First-principles data

Task: estimate the r2SCAN+rVV10 result for trigonal Hf2WV2Se10 [No. 164].
Answer: ΔHf -1.0 eV/atom

Task: estimate the r2SCAN meta-GGA result for monoclinic MgCdZn2Se2S2 [No. 8].
Answer: static εr 9

Task: estimate the mBEEF result for tetragonal Fe5Ir4 [No. 139] (+3.6% shear strain between [110] and [001]) (remark: not the ground state).
Answer: theoretical band gap 0.0 eV

Q: What does DFT (PBEsol) give for cubic La2FeAlSe6 [No. 225] (remark: doubtful)?
A: The largest atomic spin magnetic moment is 2.006 μB.

Task: estimate the GW (G0W0 from r2SCAN) result for In2Ga4SeS5 [Cm] (+5.4% shear strain between [010] and [100]).
Answer: theoretical band gap 2.2 eV

Q: What does r2SCAN meta-GGA give for monoclinic Hf2MnSe4 [No. 12]?
A: The ΔHf is -1.3 eV/atom.

Task: estimate the HSE06+D3(BJ) result for monoclinic C8H10P2 [No. 14] (at 1 GPa) (remark: doubtful).
Answer: electron effective mass m* 1.56 mₑ

Task: estimate the SCAN+rVV10 result for CBr4 [I-42m] (at 1 GPa).
Answer: electron effective mass m* 1.02 mₑ

Q: What does r2SCAN meta-GGA give for rhombohedral ZnMn2CrO6 [No. 146] (+1.5% biaxial strain in the (0001) plane)?
A: The atomic volume is 10 Å^3/atom.

Task: estimate the HSE06 hybrid DFT result for tetragonal Ba2SrRuS6 [No. 87].
Answer: net magnetization 0.0 Bohr magnetons per atom

Task: estimate the DFT (PBEsol) result for Cd3PbS3Se [P4/mmm].
Answer: R(589 nm) 41.37 %, index of refraction at 193 nm 1.264 and Im(ñ) at 193 nm 1.770

Task: estimate the MS-PBEl result for monoclinic C4H7I2NS2 [No. 9] (at 5 GPa) (remark: doubtful).
Answer: harmonic mean of the directional hole effective masses 2.310 mₑ